Calculated properties

[r2SCAN] NiSi3P4 (I-42m), +1% biaxial strain in the (001) plane: strain component in the direction normal to (001) = -0.894 %